[optB88-vdW//rev-vdW-DF2] Ru(PF3)2* → Ru(PF3)* + PF3* on Ru(0001) (remark: the same calculation in rev-vdW-DF2 missed its lab check; an earlier saddle may be higher): forward activation barrier from the adsorbed reactant = 0.35 eV
[optB88-vdW//rev-vdW-DF2] Mo(CH2CHCHCH2)(ads) → Mo(ads) + CH2CHCHCH2(ads) on Mo(110) (remark: the same calculation in rev-vdW-DF2 missed its lab check): forward activation barrier from the adsorbed reactant = 0.56 eV